{"compound": "orthorhombic CaPtGe", "space_group": "Imm2, #44", "system": "(100) surface, 4.3-Å-thick slab", "method": "r²SCAN", "avg. NN distance rNN [angstrom]": 2.618, "film thickness t from the outermost nuclear positions [angstrom]": 2.796, "smallest interatomic separation [angstrom]": 2.466}
{"compound": "rhombohedral CoPt₂Cu₂", "space_group": "R-3m, #166", "system": "(10-11) surface, 6.9-Å-thick slab", "method": "EAM (force field)", "surface energy γ [J/m²]": 2.44}
{"compound": "rhombohedral YSc₂N", "space_group": "R-3m, #166", "system": "neutral point defect V_Y, 36-atom simulation cell", "method": "HSE12s", "electronic DOS in a window of about ±0.4 eV centered on the Fermi energy [states/eV per atom]": 0.794}
{"compound": "trigonal MnS₂ (manganese disulfide)", "space_group": "P-3m1, #164", "system": "freestanding sheet, number of layers: 1", "method": "LDA (VWN)", "electronic DOS in a window of about ±0.2 eV centered on the Fermi energy [states/eV per atom]": 0.379, "spin polarisation in the vicinity of the Fermi level [%]": -32.10, "maximum local spin moment [μ_B]": 2.792}
{"compound": "orthorhombic Nb₅SnGe₂", "space_group": "Fmmm, #69", "system": "point defect W_Nb (site 2 of 3), on 1 of 20 sublattice sites", "method": "r2SCAN+SOC", "electronic DOS in a window of about ±0.4 eV centered on the Fermi energy [states/eV per atom]": 0.447}
{"compound": "trigonal Ba₂SnTe₃", "space_group": "P-3m1, #164", "method": "HISS+SOC", "theoretical lowest direct band-gap energy E_dir [eV]": 1.913}
{"compound": "trigonal Sc₃C₂", "space_group": "P-3m1, #164", "system": "point defect N_C, on 1 of 14 sublattice sites", "method": "PBEsol", "substitutional energy [eV]": -3.19}
{"compound": "orthorhombic Ba₂CaNi₃Sn₃Ge₆", "space_group": "Fmm2, #42", "method": "PBEsol", "E_form [eV/atom]": -0.47}
{"compound": "trigonal InSbSe₃", "space_group": "P3m1, #156", "system": "freestanding sheet, N = 3 layers", "method": "vdW-DF-cx", "remark": "doubtful", "electron affinity [eV]": 4.56}
{"compound": "Pt₃Ni", "system": "thin film exposing the (100) face, ~8 Å thick, outermost Ni replaced by Co", "method": "HISS", "electronic DOS in a window of about ±0.2 eV centered on the Fermi energy [states/eV per atom]": 0.337, "spin polarisation in the vicinity of the Fermi level [%]": -23.04, "maximum local spin moment [μ_B]": 2.605}
{"compound": "Zr2WTiTe8", "space_group": "C2/m", "system": "sheet, 2 layers", "method": "rVV10", "avg. NN distance rNN [angstrom]": 2.824, "distance between the outermost atomic planes [angstrom]": 10.50, "mean interlayer d-spacing [angstrom]": 6.781}
{"compound": "Be4Si4SbNAs6", "space_group": "P1", "method": "HSE06", "cell volume per atom [Å^3/atom]": 17.8}